Computed values

We ran HSE06 hybrid DFT on trigonal RhTeI (P3m1) and found that its calculated band gap is 0.95 eV.